Compound & Symmetry & System & Method & ΔH$_{sol}$(N on C site) [eV] & C-site substitutional solution enthalpy of N at solute saturation [eV] & N_C defect relaxation volume ΔV$_{rel}$ [Å^3] \\
\hline
C$_4$Hf$_5$Ta & C2/m, No. 12 & isolated N solute atom & r2SCAN & -3.77 & 0.15 & -2.0 \\
Zr4GaC2 & Cmcm & dilute N solute & r2SCAN & -3.84 & 0.02 & -2.6 \\
AlC$_2$Zr$_4$ & Cmcm, No. 63 & isolated N solute atom & r2SCAN & -3.98 & 0.07 & -3.1 \\
C$_2$HfTa$_2$ & Immm, No. 71 & isolated N solute atom & r2SCAN & -2.75 & 1.03 & -1.9 \\
ordered Hf$_{1.5}$Zr$_{0.5}$C & R-3m, No. 166 & isolated N solute atom & r2SCAN & -3.94 & 0.42 & -2.0 \\
C$_5$NbZr$_5$ & C2/m, No. 12 & isolated N solute atom & PBEsol & -3.20 & 0.24 & -1.7 \\